First-principles data

HSE06 on r²SCAN geometries predicts that substitutional Zr on the Si site at a perfect screw dislocation in Si (Fd3̄m) (Burgers vector 1/2⟨110⟩, line along ⟨110⟩, core structure: glide set, reconstructed with a double period, one defect per 15.4 Å of line) (remark: not checked against measurements) has a most stable charge state (at the core, Fermi level at mid-gap) of 0.00 e and a most stable charge state (in the bulk, Fermi level at mid-gap) of 0.00 e.